Calculated properties

formula & symmetry & system & functional & remark & result \\
\hline
MoP & P-6m2, hexagonal & freestanding 0.84-nm-thick (10-10)-oriented thin film, thickness: 6 atomic layers, non-equivalent faces, top termination: P, top-side adsorbate: N (ordered, 9.7 atoms/nm²), T = 300 K, J ∥ [0001] & PBEsol + non-self-consistent spin-orbit coupling on rescaled r²SCAN geometries & not checked against measurements & ballistic conductance per width (Fermi level shifted by -0.2 eV) 7.01 G₀/nm; ballistic conductance per width (Fermi level shifted by -0.1 eV) 6.34 G₀/nm; ballistic conductance per width (Fermi level shifted by +0.1 eV) 7.34 G₀/nm; ballistic conductance per width (Fermi level shifted by +0.2 eV) 8.25 G₀/nm \\
Ir & Fm-3m, cubic & freestanding 1.11-nm-thick (111)-oriented thin film, 5-atomic-layer slab, ordered Cl adsorption on the top side at a coverage of 7.8 × 10¹⁴ atoms/cm², conduction along [10-1] at 300 K & PBEsol on rescaled r²SCAN geometries & not checked against measurements; the adsorbed atoms are so close that they probably repel and overlap & ballistic conductance per width 21.5 G₀/nm; ballistic conductance per cross-sectional area 1.50 ×10¹⁵ S/m²; ratio to the bulk's ballistic conductance per area 0.736; ratio to the bulk's conductivity (at the same constant relaxation time) 0.481; ratio to the clean film's ballistic conductance (along the same crystal direction) 0.814 \\
Cu & Fm-3m & free-standing 1.24 nm thick (111) film, 6 atomic layers, with 9 H atoms/nm² adsorbed in an ordered layer on the top face, 300 K, current along [1-21] & DFT-r2SCAN & not checked against measurements & ballistic conductance per width 14.4 G₀/nm; ballistic conductance per cross-sectional area 0.899 ×10¹⁵ S/m²; ratio to the bulk's ballistic conductance per area 0.797; ratio to the bulk's conductivity (at the same constant relaxation time) 0.566; ratio to the clean film's ballistic conductance (along the same crystal direction) 0.797 \\